Computed values

Calculations on O6SnTi2 (space group Pbcn, #60) with r2SCAN yield a modulus of rigidity of 96 GPa and a Young's modulus of elasticity of 252 GPa.
Calculations on Ga3Sb3Sc10 (space group P-62m, #189) with r2SCAN yield a modulus of rigidity of 58 GPa and a Young's modulus of elasticity of 141 GPa.
With LDA, we obtain for Al2CuSe4 (space group I-4, #82) a modulus of rigidity of 15 GPa and a Young's modulus of elasticity of 41 GPa.
Calculations on Zn4TeSe3 (space group I-42m) with r2SCAN+rVV10 yield a modulus of rigidity of 28 GPa and a Young's modulus of elasticity of 74 GPa.
Calculations on Li2O7Ta2Y (space group I4/mmm, #139) with r2SCAN yield a modulus of rigidity of 71 GPa and a Young's modulus of elasticity of 177 GPa.
With r2SCAN, we obtain for GeHTi2 (space group P63/mmc, #194) a modulus of rigidity of 50 GPa and a Young's modulus of elasticity of 135 GPa.
Calculations on ordered AlSb0.75As0.25 (space group I-42m, #121) with r2SCAN+rVV10 yield a modulus of rigidity of 35 GPa and a Young's modulus of elasticity of 88 GPa.
Calculations on SSb4Sc5 (space group I4/m, #87) with r2SCAN yield a modulus of rigidity of 46 GPa and a Young's modulus of elasticity of 114 GPa.